{"formula": "Ba3Y2Cu2PtO10", "sg": "C2/m", "xc": "r2SCAN", "mean on-site interatomic force constant (IFC) for Ba [N/m]": 104, "mean on-site interatomic force constant (IFC) for Y [N/m]": 227, "mean on-site interatomic force constant (IFC) for Cu [N/m]": 204, "mean on-site interatomic force constant (IFC) for Pt [N/m]": 709, "mean on-site interatomic force constant (IFC) for O [N/m]": 163}
{"formula": "NbAgCs2Se4", "sg": "Fddd", "xc": "r2SCAN+rVV10", "mean on-site interatomic force constant (IFC) for Cs [N/m]": 26, "mean on-site interatomic force constant (IFC) for Ag [N/m]": 66, "mean on-site interatomic force constant (IFC) for Nb [N/m]": 349, "mean on-site interatomic force constant (IFC) for Se [N/m]": 113}